Calculated properties

compound & symmetry & case & functional & remark & result \\
\hline
peroxide defect formed by hole self-trapping (charge state +2) in amorphous In-Ga-Zn-O (In:Ga:Zn = 4:2:3) & - & on atoms within a few Å of an O site at the top of the valence band, originally bonded to In at 2.10 Å, In at 2.11 Å, In at 2.17 Å, Zn at 2.34 Å & r2SCAN & a learned potential made the glass; not checked against measurements, and a related check on crystals missed; a single hole may be bound too weakly; one site in one model; the holes would rather be in the valence band & effective correlation energy U 0.01 eV \\
a Ga dangling bond (backed by three N) with Si in place of the Ga near the interface of SiO2 on the polar faces of Al0.25Ga0.75N & - & 0.6 Å into the Al0.25Ga0.75N from interface 1, the metal face, (0001), of Al0.25Ga0.75N against SiO2 & HISS & one site in one model; the same calculation in HSE06 missed its lab check & transition level above valence band of Al0.25Ga0.75N (+1/0) 3.52 eV \\
cleavage of the BH–I bond in gas-phase BHI & - & - & PBE0-D3(BJ)//ωB97X-D3(BJ) & not checked against measurements & bond dissociation energy at 0 K 3.20 eV \\
transformation of H2O2 plus GeF(OH)3 into HF plus Ge(OH)3(OOH) under aqueous conditions & - & undissociated molecules at 1 mol/L in pure water, no explicit solvent & r²SCAN-D4/SMD//B3LYP-D4 & checked against only a few measurements; the continuum hydrates HF too weakly & Gibbs energy of reaction at 25 °C 42.0 kJ/mol \\
Co adatom on freestanding h-BN monolayer with a B vacancy, biaxially stretched by 2% & - & - & RPBE on r²SCAN+rVV10 geometries & the same calculation in r2SCAN+rVV10 missed its lab check & binding energy (at its deepest site, against the free atom, positive if bound) 7.50 eV; energy relative to the free atom (at the transition state for passing through) -6.95 eV; energy relative to an adatom on the pristine sheet (at its deepest site) -7.42 eV; energy relative to an adatom on the pristine sheet (at the transition state for passing through) -6.87 eV \\
process CoOBr(g) + e⁻ → CoBr(g) + O⁺(g) + 2e⁻ & - & - & r²SCAN-D4//ωB97X-D3(BJ) & not checked against measurements & thermochemical threshold energy at 0 K 18.42 eV \\
formation of [In(HO2)3(H2O)3] and 2 H2O from [In(HO2)2(H2O)5]⁺ and HO2⁻ in aqueous solution & - & ligand, in any protonation state: peroxide & PBE0-D3(BJ)/SMD//B3LYP-D4 with no outer waters & the same calculation in ωB97M-V/SMD missed its lab check; the method's mean absolute error on like measurements is 8.8 log units & log10 of the binding constant at 25 °C 16.8 \\
bare W(110) & - & reaction Mo(PhEt)2 → C16H19Mo* + H* (by C-H scission; Mo(PhEt)2 = bis(ethylbenzene)molybdenum) at a full inhibitor layer of butylphosphonic acid (bound by BuPO3H2 → PC4H10O3* + ½ H2; 5.4 per nm²), less one molecule per cell,, 1.48 nm² cell & r²SCAN+rVV10 & not checked against measurements; an unconfirmed saddle; the reference layer relaxed to a lower form & transition-state energy (relative to the separated reactants) 1.73 eV; activation barrier (from the adsorbed state) 2.35 eV; shift of the transition-state energy by the inhibitor (inhibited less uninhibited surface, each at its best site) 5.64 eV \\
Ta4N3 & I4/mmm & V_Ta-mediated Mo_Ta diffusion, an ordered alloy, rich limits set by the pure elements or spontaneous vacancies, ignoring other compounds & RPBE on r²SCAN geometries & the same calculation in r2SCAN missed its lab check; diffusion in real samples may be far faster & activation energy of diffusion with equilibrium vacancies (Ta-rich) 4.37 eV; activation energy of diffusion with equilibrium vacancies (N-rich) 4.28 eV \\
fragmentation of surface-bound CH2NH2 into surface-bound CH2 and NH2 on the silicon-terminated (10-11) face of MoSi2 in its hexagonal form & - & - & optB88-vdW//rev-vdW-DF2 & the same calculation in rev-vdW-DF2 missed its lab check; the surface itself rearranges & activation barrier from the adsorbed reactant 1.18 eV \\
thermal ALD of NiSi2 on Si-terminated NiSi2(111) from NiCp2, then SiH4, then H2 & - & doses: 10 Pa for 2 s then 100 Pa for 10 s then 100 Pa for 10 s, with 5 s purges & a mean-field microkinetic model on r²SCAN+rVV10//rev-vdW-DF2 (worse than guessing on published processes) & this model missed its lab check; growth from the precursor alone may be false; the model has no sink for the precursor's carbon, so any that stays limits growth; no growth of NiSi2; that may be false, as this functional puts deposition too far uphill; not yet steady & net Ni growth per cycle (100 °C) 0.011 atoms/nm²; net Si growth per cycle (100 °C) 0.012 atoms/nm² \\
gaseous GeHMe & - & name: hydrido(methyl)germanium & binary-encounter-Bethe (BEB) theory on Hartree-Fock orbitals with an ωB97M-V threshold & not checked against measurements & total electron-impact ionization cross section at 70 eV 7.43 Å²; total electron-impact ionization cross section at 100 eV 6.89 Å²; total electron-impact ionization cross section at 200 eV 5.10 Å²; total electron-impact ionization cross section at 500 eV 2.84 Å²; total electron-impact ionization cross section at 1000 eV 1.68 Å² \\
one Mn atom on free-standing graphene with a trivacancy & - & where it lands, in a periodic sheet of 69 atoms & r²SCAN+rVV10 & - & work function (on the atom's side) 4.39 eV \\
SiCl4 adsorbed on bare Ru(0001) & - & coverage 0.99 per nm², intact & r²SCAN+rVV10 & at best metastable, as a reacted form is lower in r2SCAN+rVV10 & net Bader charge on the adsorbate -0.04 e; work function change on adsorption -1.11 eV \\
α-cristobalite SiO2(101) with single silanols (one OH per surface Si) at 4.9 per nm² & - & reaction O-H* + SiH(NMe2)3 → O-Si(NMe2)3* + H2 (first ligand exchange), 1.63 nm² cell & r²SCAN+rVV10 & this method missed its lab check on barriers & activation barrier (from the adsorbed state) 1.78 eV; transition-state energy (relative to the separated reactants) 0.79 eV; reverse barrier (from the adsorbed products) 2.74 eV; overall barrier (largest rise from any state to a later one, desorption included) 1.78 eV \\
Cl-covered Si(110) & - & reaction GeH2(g) + Cl* → GeH2Cl* (insertion in a surface bond) at a surface Si atom, 1.25 nm² cell & transition-state theory on ωB97M-V//r²SCAN+rVV10 & not checked against measurements; includes the strain of a crowded layer & log10 of the rate of crossing the barrier in s⁻¹ (from the gas at 1 Torr, per free site, 400 °C) -2.1; log10 of the rate of crossing the barrier in s⁻¹ (from the gas at 1 Torr, per free site, 600 °C) -1.3; log10 of the rate of crossing the barrier in s⁻¹ (from the gas at 1 Torr, per free site, 800 °C) -0.8; log10 of the rate of crossing the barrier in s⁻¹ (from the gas at 1 Torr, per free site, 1000 °C) -0.4; log10 of the rate constant of crossing the barrier in s⁻¹ (from the adsorbed state, 400 °C) 5.2; log10 of the rate constant of crossing the barrier in s⁻¹ (from the adsorbed state, 600 °C) 6.5 \\
AlN(0001) with a mixed 3:1 NH2:NH3 termination, one group on every top Al atom & - & reaction NH2* + BuSH → SBu* + NH3 (BuSH = butanethiol), 1.00 nm² cell, gas at 10 Pa & transition-state theory on optB88-vdW//r²SCAN+rVV10 & r2SCAN+rVV10 missed its lab check on sticking probabilities; the polar slab has an unscreened field; the saddle may be that of another motion & Arrhenius activation energy of the reaction from the adsorbed state (250 °C) 1.96 eV; log10 of the rate constant of the reaction from the adsorbed state in s⁻¹ (250 °C) -5.9; log10 of the reverse rate constant in s⁻¹ (250 °C) -2.1; log10 of the reaction probability per collision (250 °C) -17.6 \\
MgO & - & B on the Mg site, in its lowest form at each charge & r2SCAN & not checked against measurements & lowest principal value of the elastic dipole (positive if it expands the crystal) (charge -1, Fermi level at the valence band top) 4.8 eV; middle principal value of the elastic dipole (positive if it expands the crystal) (charge -1, Fermi level at the valence band top) 14.1 eV; highest principal value of the elastic dipole (positive if it expands the crystal) (charge -1, Fermi level at the valence band top) 14.1 eV \\
Si-H scission by HF (aq., Si(SiH3)(OH)2-H cluster for Si) & - & 3 further explicit waters, etchant at 1 mol/L, an alternative to the lowest path found, associative path & DLPNO-CCSD(T)/CBS//B3LYP-D4 plus ωB97M-V/SMD solvation & this method missed its lab check & Gibbs energy barrier at 25 °C (largest rise from the reactants or any minimum reached first) 76.3 kJ/mol \\
hydroxylated α-Al2O3(0001), with 15.3 bridging OH per nm² & - & band of the bend of OH bonded to two Al and Hf (the lower in wavenumber of 2 such; 2 modes per cell) at the reacting site after the step O-H* + HfCl4 → O-HfCl3* + HCl, 1.4 nm² cell & rev-vdW-DF2 & not checked against measurements; the product may have lower forms & infrared intensity (per cell, field normal to the surface) 11 km/mol \\
monoclinic ZrO2(-111), hydroxylated (4.5 bridging OH per nm²) & - & HfCl4 adsorbed on a full inhibitor layer of ethanol (bound by EtOH + OH* → C2H5O* + H2O; 4.5 per nm²), less one molecule per cell,, 1.33 nm² cell & HSE06-D3(BJ)//r²SCAN+rVV10 & not checked against measurements; includes a rearrangement of the surface & molecular adsorption energy (negative if bound) -3.21 eV \\
a-In–Ga–Zn–O with cation ratio In:Ga:Zn = 2:1:1 & - & metal with a share of the trapped electrons at an O vacancy holding one H (charge -1; with two electrons trapped on metals) & LAK on r²SCAN geometries & such values missed their lab check, which had only other elements; a learned potential made the glass; most sites may ionize in a larger cell; some sites aren't minima in HSE06; some sites include a lasting rearrangement of the glass; most sites are probably less stable than at charge +1 & size of the quadrupole coupling C_Q of ¹¹⁵In (mean over 17 sites where that is In) 298 MHz; size of the quadrupole coupling C_Q of ¹¹⁵In (lowest of 17 sites where that is In) 207 MHz; size of the quadrupole coupling C_Q of ¹¹⁵In (highest of 17 sites where that is In) 378 MHz; scatter (1σ) of the size of the quadrupole coupling C_Q of ¹¹⁵In (over 17 sites where that is In) 60 MHz; size of the quadrupole coupling C_Q of ¹¹⁵In (mean over the 4 sites where it's bonded to 3 O) 279 MHz; size of the quadrupole coupling C_Q of ¹¹⁵In (mean over the 10 sites where it's bonded to 4 O) 301 MHz \\
tetragonal PbTiO3(001) thin film (space group P4mm) with rhodium (001) top and bottom electrodes shorted together & - & 17 cation planes thick, ending in TiO2, fcc Rh strained to fit the film, abrupt single-domain model & HSE06 band edges on the r²SCAN+rVV10 line-up & this method missed its lab check; carriers spilled into the film in r2SCAN+rVV10, so barriers and fields reflect a pinned band edge, not the interface & electron barrier (interface that the polarization points away from) 1.14 eV; electron barrier (interface that the polarization points toward) 0.11 eV; hole barrier (interface that the polarization points away from) 1.75 eV; hole barrier (interface that the polarization points toward) 2.78 eV \\
Nb2N & P-31m & Ru on the N site, the lowest of the inequivalent sites & optB86b-vdW on r²SCAN geometries & not checked against measurements & solution energy (against bulk Ru and N2) 7.07 eV \\
dipolar dissociation (DD) channel e⁻ + OsOF2 → F⁻ + [OsOF]⁺ + e⁻ (gas phase) & - & - & PBE0-D3(BJ)//ωB97X-D3(BJ) & not checked against measurements; a ground state's spin is unsure & thermochemical threshold energy at 0 K 11.07 eV \\
epitaxial Zn strained to the in-plane lattice of Ta(110) & - & - & rev-vdW-DF2 & the same calculation in r2SCAN+rVV10 missed its lab check on wetting & energy per atom to add monolayer 1 from the unstrained bulk metal (negative if it wets) -0.53 eV; energy per atom to add monolayer 2 from the unstrained bulk metal -0.01 eV; energy per atom to add monolayer 3 from the unstrained bulk metal 0.02 eV; change in surface energy from the first monolayer, against the bulk metal -1.11 J/m²; binding energy per atom of the first monolayer against free atoms (positive if bound) 1.64 eV; energy per atom to bury the first monolayer under the substrate's top layer 1.12 eV \\
TiO2 (anatase, 16 f.u.) with Al on 1 of the Ti sites and 1 Li in interstitial positions & - & lowest arrangement found, stress-free, space group C2 & r²SCAN+rVV10 & not checked against measurements & mean bond length of Ti 1.946 Å; shortest bond of Ti 1.871 Å; effective coordination number of Ti 5.9; largest displacement of Ti from its ideal site 0.08 Å; mean bond length of Al 1.909 Å; shortest bond of Al 1.885 Å \\
polar orthorhombic (Pca21) HfO2 with Y on 6.25% of the cation sites and Ta on 6.25% of the cation sites & - & stress-free, one quasi-random Hf28Y2Ta2O64 cell & r2SCAN & not checked against measurements & Hill bulk modulus 215 GPa; Hill shear modulus 114 GPa \\
rutile-type TiO2 with 1 Ga and 1 P substituted on the Ti sublattice per 8-formula-unit cell & - & lowest arrangement found, stress-free, space group Cm & r²SCAN+rVV10 & not checked against measurements; functionals give different space groups & theoretical band gap 2.42 eV \\
fluorinated anatase TiO2(101), with 5.2 terminal F and 5.2 bridging F per nm² & - & etch step *TiF2 + HF(g) → *TiF2-F + H (on 1 F) (HF splitting its H-F bond), 1.16 nm² cell & HSE06-D3(BJ)//r²SCAN+rVV10 & not checked against measurements & adsorption energy before reaction (negative if bound) -0.20 eV; energy of the same dissociation (from the separated reactants to its lowest product found, which may be bonded otherwise than in the equation) 0.70 eV \\
amorphous In-Ga oxide (In:Ga = 2:1) & - & O atom (neighbours In at 2.08 Å (which has 5 O), In at 2.10 Å (6 O), In at 2.24 Å (6 O); 2.49 Å from the defect) at an O vacancy (charge 0; the missing O was bonded to 4 In; nearest metals In at 1.9 Å, In at 2.1 Å, In at 2.2 Å, In at 2.6 Å and In at 3.6 Å) & LAK on r²SCAN geometries & such values missed their lab check; a learned potential made the glass; it may ionize in a larger cell & quadrupole coupling C_Q of ¹⁷O 4.99 MHz; field-gradient asymmetry η 0.28 \\
cubic Dy2O3 & - & Ta on the Dy site, on the 24d site with 6 O neighbours at a mean 2.28 Å & HSE06 & a charge may not be stable & zero phonon line (hole capture at charge +1) 4.63 eV; relaxation energy (hole capture at charge +1) 1.05 eV; mean phonon energy (hole capture at charge +1) 73 meV; lower bound on the Huang Rhys factor (hole capture at charge +1) 14.5; classical barrier to nonradiative capture (hole capture at charge +1) 3.04 eV; emission peak if radiative (hole capture at charge +1) 3.58 eV \\